Calculated properties

We ran r²SCAN on Mo2NH2 (Fdd2, orthorhombic) and found that its average volume per atom is 8.2 Å³ per atom. We ran HSE06 on Sr2La2MgO4(O2)2 (C2/c, monoclinic) and found that its computed minimum direct energy gap is 4.37 eV.